Simulation summary

Calculations on monoclinic Ag$_8$Cd$_4$FeSn$_3$Se$_{12}$S$_4$ (space group Cm) with r²SCANh yield a calculated E$_{gap}$ of 0.00 eV.

With r²SCAN+U, we obtain for monoclinic Co$_2$(PO$_4$)F (space group Cc) a calculated E$_{gap}$ of 3.74 eV.